When a (100) slab of Hf2CN (I4_1/amd, tetragonal) is calculated with r2SCAN, the WF is 2.57 eV.
When a (212) slab of MnGa2 (P-1, triclinic) is calculated with r2SCAN, the WF is 4.23 eV.